formula, symmetry, case, lab value, method, remark, result
Ir3Cr, Pm-3m, -, "a = 3.801 Å (α', ordered Cu3Au type)", DFT-r2SCAN, -, cell parameter a 3.806 Å; mass density 18.93 g cm⁻³; average nearest-neighbor distance ⟨dNN⟩ 2.691 Å; shortest Cr–neighbor distance in the first coordination shell 2.691 Å; maximum first-shell bond length around chromium 2.691 Å
Au5Mn, P-62m, "[0001], [1-100] shear strain component = +6.75%", -, PET-OMat-S (machine-learned potential), without LO-TO splitting, top zone-centre optical mode 164 cm-1
Al3In2Sb4As, R3m, -, -, r²SCAN+rVV10, -, V/N 30 Å3/atom
Ga4NSb3, Pmm2, -, -, DFT-HSE06, -, density of states N(E) averaged over approximately EF ± 0.2 eV 0.070 states/eV per atom
AlInO2, I4mm, -1% uniaxial strain along [110], -, DFT-r2SCAN, -, V/N 15 Å3/atom
GaBP2, P3m1, -, -, PET-OMat-S (machine-learned potential), -, E_form -0.2 eV/atom
Bi2Pd, Pa-3, -, -, SCAN, -, density of states N(E) averaged over approximately EF ± 0.4 eV 0.451 states/eV per atom
VTa2B4, Immm, -, -, DFT-r2SCAN, -, V/N 10 Å3/atom